1. gas-phase dissociative electron attachment e⁻ + Y(NH2)(NMe2)2 → Y(NH2)(NMe2)⁻ + NMe2: PBE0-D3(BJ)//ωB97X-D3(BJ) (remark: not checked against measurements) reaction threshold energy from thermochemistry at 0 K 2.78 eV
2. polar dissociation of an isolated HfF₄(C₂H₄) molecule to HfF₃(C₂H₄)⁺ and F⁻ by electron impact: CCSD(T)//ωB97X-D3(BJ) (remark: not checked against measurements) reaction threshold energy from thermochemistry at 0 K 9.93 eV
3. the gas-phase dissociative electron attachment e⁻ + Ti(NCO)(NMe2)3 → Ti(NCO)(NMe2)2⁻ + NMe2: B2GP-PLYP-D3(BJ)//ωB97X-D3(BJ) (remark: not checked against measurements) reaction threshold energy from thermochemistry at 0 K 3.10 eV
4. the gas-phase ion-pair formation e⁻ + Cr(C6H6)(CO)2 → Cr(CO)2⁻ + C6H6⁺ + e⁻: B2GP-PLYP-D3(BJ)//ωB97X-D3(BJ) (remark: not checked against measurements; a ground state's spin is unsure; spin-contaminated) reaction threshold energy from thermochemistry at 0 K 10.69 eV
5. gas-phase dissociative electron attachment e⁻ + WCl5(NEt2) → WCl5⁻ + NEt2: PBE0-D3(BJ)//ωB97X-D3(BJ) (remark: not checked against measurements) reaction threshold energy from thermochemistry at 0 K -1.22 eV
6. gas-phase dissociative ionization e⁻ + Mg(NHMe)(NEtMe) → Mg(NEtMe)⁺ (rearranged) + NHMe + 2 e⁻: PBE0-D3(BJ)//ωB97X-D3(BJ) (remark: not checked against measurements) reaction threshold energy from thermochemistry at 0 K 9.66 eV
7. CO⁺ + Pt(CO)₂(PH₃) + 2e⁻ fragmentation channel of gas-phase Pt(CO)₃(PH₃) under electron impact: CCSD(T)//ωB97X-D3(BJ) (remark: not checked against measurements) reaction threshold energy from thermochemistry at 0 K 14.64 eV
8. gas-phase dissociative ionization e⁻ + MnEt(CO)5 → Mn(CO)5⁺ + C2H5 + 2 e⁻: ωB97M-V//ωB97X-D3(BJ) (remark: not checked against measurements) reaction threshold energy from thermochemistry at 0 K 8.90 eV
9. gas-phase dissociative ionization e⁻ + SbH2(NEt2) → SbH(NEt2) + H⁺ + 2 e⁻: ωB97M-V//ωB97X-D3(BJ) (remark: not checked against measurements) reaction threshold energy from thermochemistry at 0 K 16.07 eV
10. gas-phase dissociative electron attachment e⁻ + PdMe2(PMe3) → PdMe2⁻ + PMe3: PBE0-D3(BJ)//ωB97X-D3(BJ) (remark: not checked against measurements) reaction threshold energy from thermochemistry at 0 K 0.66 eV
11. the gas-phase ion-pair formation e⁻ + Cu(hfac)2 → Cu(hfac)⁺ + hfac⁻ + e⁻, hfac: hexafluoroacetylacetonato: B2GP-PLYP-D3(BJ)//ωB97X-D3(BJ) (remark: not checked against measurements) reaction threshold energy from thermochemistry at 0 K 8.26 eV
12. gas-phase dissociative electron attachment e⁻ + Mg(OH)(OtBu) → Mg(OH) + OtBu⁻: CCSD(T)//ωB97X-D3(BJ) (remark: not checked against measurements) reaction threshold energy from thermochemistry at 0 K 2.40 eV
13. gas-phase DEA pathway from WCl₅(NH₂) to the fragment anion NH₂⁻ and its neutral counterpart WCl₅: CCSD(T)//ωB97X-D3(BJ) (remark: not checked against measurements; some of this molecule's thresholds have a large triples correction) reaction threshold energy from thermochemistry at 0 K 1.63 eV
14. gas-phase dissociative ionization e⁻ + GaMe3(py) → GaMe3⁺ + pyridine + 2 e⁻, py: pyridine: r2SCAN-D4//ωB97X-D3(BJ) (remark: not checked against measurements) reaction threshold energy from thermochemistry at 0 K 9.17 eV
15. gas-phase dissociative ionization e⁻ + Co(C2Me2)(CO)2(NO) → Co(C2Me2)(CO)(NO)⁺ + CO + 2 e⁻, C2Me2: 2-butyne: ωB97M-V//ωB97X-D3(BJ) (remark: not checked against measurements; far from the other functionals; spin-contaminated) reaction threshold energy from thermochemistry at 0 K 7.40 eV
16. gas-phase dissociative ionization e⁻ + NbCl4(NHMe) → NbCl4⁺ + NHMe + 2 e⁻: CCSD(T)//ωB97X-D3(BJ) (remark: not checked against measurements; some of this molecule's thresholds have a large triples correction) reaction threshold energy from thermochemistry at 0 K 10.52 eV